We ran r²SCAN+rVV10 on a shorted capacitor of tetragonal (P4mm) KNbO3 (001) between SrO-ended SrNbO3(001) electrodes (17 cation planes thick, ending in NbO2, cubic perovskite SrNbO3 strained to fit the film, started as one domain, polarity named as it started, at the interface that the polarization points toward) (remark: not checked against measurements; the film split into two opposed domains, so its polarization and field are only means) and found that its areal density of contacts from the film's Nb to the electrode's O is 6.3 per nm², its shortest length of contacts from the film's Nb to the electrode's O is 2.16 Å, its mean length of contacts from the film's Nb to the electrode's O is 2.16 Å, its areal density of contacts from the film's O to the electrode's Sr is 25.4 per nm², its shortest length of contacts from the film's O to the electrode's Sr is 2.65 Å and its mean length of contacts from the film's O to the electrode's Sr is 2.65 Å.